B19 TiNi by optB86b-vdW -> density of states within about 0.2 eV of the Fermi energy 1.093 states/eV per atom, ⟨v_F⟩ 2.687 10⁵ m/s
Bi2Pt (space group Fm-3m, #225) by optB88-vdW -> density of states within about 0.2 eV of the Fermi energy 0.384 states/eV per atom
RuCuAl (space group Fmmm, #69) by r²SCAN -> density of states within about 0.2 eV of the Fermi energy 0.494 states/eV per atom, direction-averaged Drude plasma frequency 3.388 eV, orientation-averaged ρλ product 16.76 10⁻¹⁶ Ω m²
HfMo2C2N (space group P3m1, #156) by optB86b-vdW -> density of states within about 0.2 eV of the Fermi energy 0.332 states/eV per atom
AgInAu (space group Ima2) by HSE -> density of states within about 0.2 eV of the Fermi energy 0.252 states/eV per atom
Hf2PdN (space group P63/mmc, #194) by r²SCAN -> density of states within about 0.2 eV of the Fermi energy 0.650 states/eV per atom
HfFe4Pd (space group F-43m, #216) by GGA-PBEsol -> density of states within about 0.2 eV of the Fermi energy 0.973 states/eV per atom, spin polarization around the Fermi energy -18.72 %, G_VRH 100.9 GPa, Hill Young's modulus E_H 258.4 GPa, second-order elastic constant C11 304.5 GPa, second-order elastic constant C12 141.3 GPa
ScCoC2 (space group P4/nmm) by WC -> density of states within about 0.2 eV of the Fermi energy 0.172 states/eV per atom